crystal & symmetry & method & result \\
\hline
Cd4In8Sn4AsP15 & Cm & r2SCAN+rVV10 & shear modulus 32 GPa; Young's modulus 83 GPa \\
MgBe$_{3}$O$_{4}$ & P6$_{3}$mc & r2SCAN & computed band gap 6.65 eV \\